DFT results

crystal	system	theory	remark	nuclear quadrupole coupling constant C_Q of ¹⁷O [MHz]
InGaZnO4 in the amorphous state	O atom (bonded to 1 In and 2 Ga; 3.70 Å from the defect) at an O vacancy (charge +2; the missing O was bonded to 3 In and 1 Zn; nearest metals In at 2.2 Å, Zn at 2.3 Å, In at 2.4 Å, In at 2.6 Å and Ga at 3.1 Å)	LAK on r2SCAN geometries	such values missed their lab check; a learned potential made the glass	5.47